DFT results

Within r2SCAN meta-GGA, a Ga atom (bonded to 5 O; 3.30 Å from the defect) at interstitial H (charge -1; as H on metal; nearest metals Zn at 1.7 Å, In at 1.9 Å, Zn at 2.7 Å, In at 2.9 Å and Ga at 3.3 Å) in amorphous InGaZnO4 (remark: such values missed their lab check; a learned potential made the glass; usually not the lowest form at this charge; includes a lasting rearrangement of the glass) is found to have a C_Q(⁷¹Ga) of 13.0 MHz and an electric-field-gradient (EFG) asymmetry η of 0.85.